Calculated properties

1. 4H-SiC, interstitial C, 4H polytype, charge 0, spin 1, about Cs symmetry, nucleus: C with 4 Si at 1.86 to 1.89 Å, 2.77 Å from the atom with the most spin, mean of 2 alike: DFT-HSE06 principal ¹³C hyperfine coupling constant of smallest magnitude 10.1 MHz, principal ¹³C hyperfine coupling constant of intermediate magnitude 10.2 MHz, largest-magnitude principal component of the carbon-13 HFC tensor 15.3 MHz, part of the ¹³C hyperfine constant a$_{iso}$ due to core-electron spin polarization -1.26 MHz
2. diamond (C), Mg substitutional, charge +1, spin 3/2, about Td symmetry, nucleus: C with 4 C at 1.54 to 1.55 Å, 2.54 Å from the atom with the most spin, mean of 12 alike: DFT-HSE06 principal ¹³C hyperfine coupling constant of smallest magnitude 1.56 MHz, principal ¹³C hyperfine coupling constant of intermediate magnitude 2.61 MHz, largest-magnitude principal component of the carbon-13 HFC tensor 2.82 MHz, part of the ¹³C hyperfine constant a$_{iso}$ due to core-electron spin polarization -0.57 MHz